formula, space group, case, functional, result
Ge1 Ir1 Ru1 Si1, P4mm, -, r²SCAN+SOC, computed band gap 0.0 eV
B2 cobalt monoaluminide, -, at 10 GPa, DFT-PBEsol, volume 11 Å³/atom